Computed values

DFT (r2SCAN) run on Pt3CuAl2 (space group P3m1), +3.6% biaxial strain in the (0001) plane finished: min. optical phonon freq. at Γ (imag. as negative) = 36.96 cm⁻¹
DFT (PBEsol) run on PtAu3 (space group #123), on the lattice of NiAu3 finished: min. optical phonon freq. at Γ (imag. as negative) = 95.96 cm⁻¹
DFT (PBEsol) run on Al3B2P3As2 (space group #160), -1.5% biaxial strain in the (0001) plane (remark: doubtful: the smearing may have much effect on the result) finished: min. optical phonon freq. at Γ (imag. as negative) = 58.95 cm⁻¹
r2SCAN+D3(BJ) run on BCl (space group #137), at 1.5 GPa finished: min. optical phonon freq. at Γ (imag. as negative) = 28.66 cm⁻¹
hybrid DFT (HSE06) run on Ta2Pb (space group #139) finished: min. optical phonon freq. at Γ (imag. as negative) = 122.9 cm⁻¹
DFT (PBEsol) run on CaMg3Se4 (space group Cm), -1.2% uniaxial strain along [010] finished: min. optical phonon freq. at Γ (imag. as negative) = 35.94 cm⁻¹, mean electronic dielectric constant ε∞ = 4.637, orientationally averaged refractive index in the long-wavelength limit = 2.153
DFT (PBEsol) run on MnPd2 (space group #71) (remark: not the ground state) finished: min. optical phonon freq. at Γ (imag. as negative) = 121.8 cm⁻¹
DFT (PBEsol) run on Li2O (space group Fm-3m), +1.5% uniaxial strain along [111] finished: min. optical phonon freq. at Γ (imag. as negative) = 424.1 cm⁻¹, average lattice thermal conductivity at room temperature = 19.25 W/mK
r2SCAN+D3(BJ) run on silicon ditelluride (space group #72) finished: min. optical phonon freq. at Γ (imag. as negative) = 44.28 cm⁻¹
DFT (r2SCAN) run on CdHg4Se2Te3 (space group I-4m2) finished: min. optical phonon freq. at Γ (imag. as negative) = 14.79 cm⁻¹
HSE06+D3 run on tungsten hexachloride (space group #148) finished: min. optical phonon freq. at Γ (imag. as negative) = 51.16 cm⁻¹
PET-OMat-S (machine-learned potential) run on NaGdSe2 (space group R-3m), -2.4% biaxial strain in the (0001) plane, other dimensions held finished: min. optical phonon freq. at Γ (imag. as negative) = 110.4 cm⁻¹